First-principles data

r²SCAN predicts that O on C's site with added H near the interface of nitrided SiO2 on the polar faces of 4H-SiC (6.8 Å from interface 1 into the 4H-SiC, Si-face (0001) 4H-SiC in contact with nitrided SiO₂) (remark: one site in one model; the passivant doesn't stay bonded at the defect; not checked against measurements) has an energy of the passivation reaction with atoms taken from or returned to H₂ molecules, for a Fermi level in the middle of the 4H-SiC band gap (negative when exothermic) of 0.33 eV.
HSE gives S on N's site with added H near the interface of Si3N4 on the polar faces of GaN (3.9 Å from the Si₃N₄/Ga-face GaN(0001) interface (interface 1), on the GaN side) (remark: one site in one model; not checked against measurements) a passivation reaction energy relative to H₂ molecules, with the Fermi level at GaN midgap (negative if exothermic) of 0.90 eV.